Computed values

Compound  Case  Functional  Remark  Result
cation-codoped polar orthorhombic Hf₀.₅Zr₀.₅O₂ containing Y (3.12% of cation sites) and Ta (3.12% of cation sites)  fully relaxed, single Hf₁₅Zr₁₅YTaO₆₄ SQS  DFT (LDA)  not checked against measurements  a-axis lattice constant 5.201 Å; b-axis lattice parameter 5.002 Å; unit-cell edge c 5.019 Å
β-Ga₂O₃  Bi dopant on a Ga site, 4i lattice site, nearest-neighbour shell of 6 O atoms, mean separation 2.00 Å  DFT-HSE06  a further charge may be stable  highest thermodynamically stable charge state 2 e; q_min (lowest stable charge state) 0.00 e
polar orthorhombic HfO₂ (space group 29) with cation-site Y at 18.8% and compensating O vacancies on 4.69% of the O sublattice  fully relaxed (zero stress), one Hf₂₆Y₆O₆₁ SQS realization, single ferroelectric domain, Voigt axes 1 ∥ long lattice vector and 3 ∥ P counted from fluorite  DFT-PBEsol  not checked against measurements; the polar phase is strongly distorted  piezoelectric strain coefficient d33 -0.9 pm/V; piezoelectric strain coefficient d31 4.1 pm/V; piezoelectric strain coefficient d32 -0.1 pm/V; piezoelectric strain coefficient d15 5.9 pm/V; piezoelectric strain coefficient d24 10.3 pm/V; substrate-clamped piezoelectric response d33,f along c 0.27 pm/V
tetragonal polymorph of Hf₀.₅Zr₀.₅O₂ (P42/nmc) with tin replacing 6.25% of the host cations  epitaxial constraint: polar phase (001), biaxial strain 0%, orientation of lowest energy for this phase, 1 SQS, Hf₁₅Zr₁₅Sn₂O₆₄  DFT (LDA)  not checked against measurements  shortest cell edge in the pseudocubic setting 4.996 Å; length of the middle pseudocubic axis 5.018 Å; longest edge of the pseudocubic cell 5.201 Å
the gas-phase dissociation MoCl2(OH) → MoCl(OH) + Cl  -  ωB97M-V//ωB97X-D3(BJ)  not checked against measurements  BDE(0 K) 4.16 eV
initially bare Si0.5Ge0.5(100), with buckled dimers (p(2×2)), after adsorbing 0.8 HCl per nm²  reaction HCl(g) → HCl(surface, split or whole), 1.23 nm² surface cell  rev-vdW-DF2//r²SCAN+rVV10  r2SCAN+rVV10 missed its lab check on metals; one random arrangement of the alloy  average reaction energy from zero to this coverage -2.09 eV
5-layer stack of WSe2 in AbA BaB CbC BaB AbA stacking  atomic planes listed from the bottom, A/B/C for anions and a/b/c for cations  rev-vdW-DF2  not checked against measurements  lattice constant set equal to that of the freestanding monolayer 3.299 Å; interlayer binding energy per interface 22.79 meV/Å²; electrostatic potential offset between vacuum plateaus (top minus bottom) 0.0 mV; OOP 2D polarization (positive when pointing up) 0.000 pC/m
(0001) surface of wurtzite CoO bearing 5.7 bridging OH groups per square nanometre, representing cobalt native oxide  MoCl5 adsorbed on a full inhibitor layer of acetic acid (bound by AcOH + OH* → C2H3O2* + H2O; 5.7 per nm²), 1.40 nm² supercell  transition-state theory on rev-vdW-DF2//r²SCAN+rVV10  not checked against measurements; its electronic state is in doubt; the adsorbed precursor is ionized, so this holds only at about one per cell; this method nearly closes the oxide's gap; with estimated vibrations  Arrhenius Ea for molecular desorption at 400 °C 0.78 eV; log10 of the molecular desorption rate constant in s⁻¹ at 250 °C 9.0; log10 of the molecular desorption rate constant in s⁻¹ at 400 °C 10.7; log10 of the molecular desorption rate constant in s⁻¹ at 550 °C 11.7
indium-doped wurtzite AlN (16.7% of cation sites)  (0001) film, -3% epitaxial strain, one Al₄₀In₈N₄₈ SQS supercell  r²SCAN+rVV10  not checked against measurements  open-circuit longitudinal sound velocity along the c axis 10.16 km s⁻¹
gas-phase dissociative ionization e⁻ + Ga(vinyl) → Ga⁺ + C2H3 + 2 e⁻  -  ωB97M-V//ωB97X-D3(BJ)  not checked against measurements  thermochemical threshold Eth(0 K) 8.95 eV
am-SiO₂ with a surface OH concentration of 4.1 per nm²  C atom (in C3H8ClOSi; bonded to 2 H, C and Si) of the adsorbed product of the step O-Si(nPr)Cl2* + H2O → O-Si(nPr)Cl(OH)* + HCl (earlier: Si(nPr)Cl3 binds at O-H and loses Cl as HCl), adsorption density 0.69 nm⁻²  PBEsol ΔSCF on r²SCAN+rVV10 geometries  not checked against measurements; one small patch, and a learned potential made the glass; the surface is metastable, as it has a lower form; the product may have lower forms  core-level C 1s binding-energy shift (relative to C bonded to 2 H, C and Si in gaseous Si(nPr)Cl3) -0.64 eV
scandium-doped wurtzite AlN (8.33% of cation sites)  (0001) film, +3% epitaxial strain, one Al₄₄Sc₄N₄₈ SQS supercell  DFT-PBEsol  not checked against measurements  static dielectric constant in the c-plane, strain-clamped 9.25; static dielectric constant along c at fixed strain 11.94
substitutional molybdenum on an tantalum site in a-Ni₅₀Ta₅₀  arithmetic mean over sites  PBEsol on r²SCAN geometries  not checked against measurements; a learned potential made the glass; only 2 sites gave a value; sites were chosen for an easy hop of the host's atom  binding energy to a neighboring Ta vacancy (positive = attractive) -0.48 eV; hopping barrier to a neighbouring vacant Ta site 0.26 eV
amorphous In-Ga-Zn oxide (In:Ga:Zn = 4:2:3)  O atom (bonded to 2 Ga and 1 Zn; 2.85 Å from the defect) at an O vacancy holding one H (charge -1; as H on metal; the missing O was bonded to 2 In and 1 Ga; nearest metals In at 1.9 Å, In at 2.1 Å, Ga at 2.9 Å, In at 3.1 Å and Ga at 3.2 Å)  DFT-r2SCAN  such values missed their lab check; a learned potential made the glass; it may ionize in a larger cell; metals trap two of the electrons, and in HSE06 such forms are almost never as stable as charge +1; includes a lasting rearrangement of the glass  ¹⁷O C_Q 5.36 MHz; EFG asymmetry parameter η 0.37
gaseous GeH3(NCO)  name: (isocyanato)germane  ωB97M-V//ωB97X-D3(BJ)  -  Ge 4p contribution to the orbital occupied by the extra electron at the optimized anion geometry 49 %; Ge 4s contribution to the orbital occupied by the extra electron at the optimized anion geometry 16 %; H 1s contribution to the orbital occupied by the extra electron at the optimized anion geometry 14 %; N 2p contribution to the orbital occupied by the extra electron at the optimized anion geometry 8 %; O 2p contribution to the orbital occupied by the extra electron at the optimized anion geometry 4 %; root-mean-square orbital radius r_rms of the excess electron (relaxed anion) 2.1 Å
outward O diffusion at Cu(110)  1.8 O atoms/nm², from the most stable subsurface site within 2.15 Å of the surface to the most stable surface site  r²SCAN+rVV10 on rescaled rev-vdW-DF2 geometries  -  overall activation energy (no ZPE) 0.47 eV